DFT results

Q: What does B2GP-PLYP-D3(BJ)//ωB97X-D3(BJ) give for gaseous AlMe(acac) (name: (acetylacetonato)(methyl)aluminium) (remark: not checked against measurements; a ground state's spin is unsure)?
A: The adiabatic electron affinity (EA_a) is 0.69 eV and the VDE of the anion is 0.99 eV.

Task: estimate the PBE0-D3(BJ)//ωB97X-D3(BJ) result for gaseous As(OMe)3 (name: trimethoxyarsine) (remark: not checked against measurements; the ion is at best metastable).
Answer: adiabatic electron affinity (EA_a) -0.20 eV and VDE of the anion 1.85 eV

Q: What does ωB97M-V//ωB97X-D3(BJ) give for gaseous SiMe(OtBu) (name: (tert-butoxo)(methyl)silicon) (remark: not checked against measurements; the ion is at best metastable)?
A: The adiabatic electron affinity (EA_a) is -0.03 eV.

Q: What does ωB97M-V//ωB97X-D3(BJ) give for gaseous CrH (name: chromium monohydride) (remark: not checked against measurements; a ground state's spin is unsure; spin-contaminated)?
A: The adiabatic electron affinity (EA_a) is 0.46 eV and the VDE of the anion is 0.48 eV.

Task: estimate the r2SCAN-D4//ωB97X-D3(BJ) result for gaseous Cu(acac)(CNMe) (name: (acetylacetonato)(methyl isocyanide)copper) (remark: not checked against measurements; the ion is at best metastable; a dipole-bound anion wouldn't show in this basis).
Answer: adiabatic electron affinity (EA_a) 0.12 eV

Q: What does r2SCAN-D4//ωB97X-D3(BJ) give for gaseous Ta(OEt)3 (name: triethoxotantalum) (remark: not checked against measurements; the ion is at best metastable)?
A: The adiabatic electron affinity (EA_a) is -0.27 eV and the VDE of the anion is 0.38 eV.

Task: estimate the B2GP-PLYP-D3(BJ)//ωB97X-D3(BJ) result for gaseous NbCl (name: niobium monochloride) (remark: not checked against measurements; a ground state's spin is unsure).
Answer: adiabatic electron affinity (EA_a) 0.97 eV and VDE of the anion 1.10 eV

Task: estimate the B2GP-PLYP-D3(BJ)//ωB97X-D3(BJ) result for gaseous Ta(NMe2)2 (name: bis(dimethylamido)tantalum) (remark: not checked against measurements; spin-contaminated).
Answer: adiabatic electron affinity (EA_a) -0.05 eV and VDE of the anion 0.27 eV

Q: What does ωB97M-V//ωB97X-D3(BJ) give for gaseous IrCp(C2H4)2 (name: (cyclopentadienyl)bis(ethylene)iridium) (remark: not checked against measurements; the ion is at best metastable)?
A: The adiabatic electron affinity (EA_a) is -0.58 eV and the VDE of the anion is 0.49 eV.

Q: What does CCSD(T)//ωB97X-D3(BJ) give for gaseous HN3 (name: hydrazoic acid) (remark: the ion is at best metastable)?
A: The adiabatic electron affinity (EA_a) is -0.10 eV.

Q: What does ωB97M-V//ωB97X-D3(BJ) give for gaseous SnF3(AsH3) (name: (arsine)trifluorotin) (remark: not checked against measurements)?
A: The adiabatic EA with the anion optimized to a complex of weakly interacting fragments is 4.06 eV.

Task: estimate the ωB97M-V//ωB97X-D3(BJ) result for gaseous ZrCpMe (name: (cyclopentadienyl)(methyl)zirconium) (remark: not checked against measurements; a ground state's spin is unsure).
Answer: adiabatic electron affinity (EA_a) 0.38 eV and VDE of the anion 0.38 eV